{"compound": "Ta6WMo5", "space_group": "Immm", "method": "r²SCAN", "ΔE_f [eV per atom]": -0.2}
{"compound": "W2Mo3S2Se8", "system": "sheet", "method": "GGA-PBEsol", "EA [eV]": 3.7}
{"compound": "Sc4Te4Se", "space_group": "C2/m", "system": "substitutional Br impurity at the Te site (5-fold site), 1 in 12", "method": "r²SCAN", "cell parameter a [Å]": 13.56, "b [Å]": 4.050, "c lattice constant [Å]": 9.988, "average bond length at the dopant site (5 nearest neighbors) [Å]": 3.024, "per-atom volume change ΔV/V_0 [%]": -0.529}
{"compound": "CuGaOS", "space_group": "P21/c", "system": "(001) surface, 8.8 Å film", "method": "HLE16", "valence band maximum below the vacuum level [eV]": 6.8}
{"compound": "(10-10) SrNi3Ge2 surface", "space_group": "P63/mmc", "system": "6.9 Å film", "method": "r²SCAN", "mean density of states in a window of roughly ±0.2 eV centred on E_F [states/eV per atom]": 0.734}
{"compound": "HfCrRuAl", "space_group": "F-43m", "system": "Ti substituting for Cr, 1 in 8", "method": "DFT-LDA", "remark": "doubtful: the moment doesn't fit the electron count, so bands are partly filled on this k-mesh", "total magnetization of the cell [μ_B]": 19.75, "highest spin moment of any atom [μ_B]": 2.637}
{"compound": "Sc4Sb3Te", "space_group": "Cmmm", "system": "substitutional Hf impurity at the Sc site (next to 5 Sb and 1 Te), 1 in 16", "method": "GGA-PBEsol", "substitution energy E_sub [eV]": 1.2}
{"compound": "(11-20) MgHf2C surface", "space_group": "R3m", "system": "6.5 Å film", "method": "HSE", "calculated band gap E_g [eV]": 0.0}
{"compound": "(010) TiWB2 surface", "space_group": "Pmc21", "system": "9.0 Å film", "method": "HISS", "work function φ [eV]": 4.4}
{"compound": "(110) Pb3Sn3SeTe5 surface", "space_group": "P2/m", "system": "11.6 Å film", "method": "MS2", "EA [eV]": 4.1}
{"compound": "Ge3C5", "space_group": "Cm", "method": "r²SCAN", "ρ_calc [g cm⁻³]": 5.578, "average nearest-neighbour interatomic distance [Å]": 1.777, "cell parameter a [Å]": 11.34, "b [Å]": 3.077, "c lattice constant [Å]": 5.320, "interaxial angle β in the conventional cell [°]": 117.0}
{"compound": "Sb2Se2Te", "space_group": "R3m", "system": "substitutional S impurity at the Te site, 1 in 7", "method": "r2SCAN+D3(BJ)", "substitution energy E_sub [eV]": -0.2}
{"compound": "Ta5Cu", "space_group": "C2/m", "method": "GGA-PBEsol", "remark": "without LO-TO splitting", "ω_max(Γ) [cm-1]": 184}
{"compound": "Ti4MnCo5", "space_group": "P4/mmm", "system": "(110) surface, 8.3 Å film", "method": "r²SCAN", "remark": "doubtful", "mean density of states in a window of roughly ±0.2 eV centred on E_F [states/eV per atom]": 0.576, "degree of spin polarisation around E_F [%]": -5.10, "highest spin moment of any atom [μ_B]": 3.772}
{"compound": "(11-20) Ti2CAs surface", "space_group": "R-3m", "system": "9.5 Å film", "method": "HSE", "mean density of states in a window of roughly ±0.2 eV centred on E_F [states/eV per atom]": 0.333}
{"compound": "HfTiNbSn", "system": "(110)-oriented film, about 12 Å thick, with Pb for the outermost Sn", "method": "HSE", "mean density of states in a window of roughly ±0.2 eV centred on E_F [states/eV per atom]": 0.656}
{"compound": "(010) Cu2CdGeSeTe3 surface", "space_group": "Cm", "system": "8.5 Å film", "method": "r²SCAN", "EA [eV]": 4.2}
{"compound": "Ca2Pt3AlGe4", "space_group": "P-4m2", "system": "neutral Pt monovacancy (4-fold site), 30-atom cell, from the pure elements", "method": "PET-MAD-S 1.6 (machine-learned potential)", "formation enthalpy [eV]": 2.0}
{"compound": "(10-11) Co3Ge2 surface", "space_group": "R-3m", "system": "4.2 Å film", "method": "LDA+SOC", "remark": "doubtful: it includes the strain energy of another functional's geometry", "E_surf [J m-2]": 1.9}
{"compound": "Hf3ZrSe6Te2", "space_group": "Cm", "system": "isolated sheet, 1 layer", "method": "HSE06+D3", "EA [eV]": 4.8}
{"compound": "(101) CaNi2Cu4 surface", "space_group": "I4/mmm", "system": "7.6 Å film", "method": "r2SCAN+rVV10", "mean density of states in a window of roughly ±0.2 eV centred on E_F [states/eV per atom]": 0.573}
{"compound": "MgTi2O4", "space_group": "Fd-3m", "method": "PBEsol+DMFT", "maximum PM-phase persistent d-shell moment [μ_B]": 0.406, "highest instantaneous on-site magnetic moment of the d electrons [μ_B]": 1.347}
{"compound": "Ti4C3As", "space_group": "C2/m", "method": "r²SCAN", "mean density of states in a window of roughly ±0.4 eV centred on E_F [states/eV per atom]": 0.325}
{"compound": "Rb2NbCl6", "space_group": "Fm-3m", "system": "neutral Nb monovacancy, 36-atom cell", "method": "HSE12", "remark": "doubtful: the run may have ended in a false, metastable or unconverged electronic or spin state", "mean density of states in a window of roughly ±0.4 eV centred on E_F [states/eV per atom]": 0.347}